First-principles data

compound  space group  method  remark  Pb8Se3Te5–Pb8Se3S5 mixing energy (P2/m endmembers as reference) [meV per atom]
Pb8Se3Te2S3  P2/m  vdW-DF3-opt1  doubtful: it includes the strain energy of another functional's geometry  33.53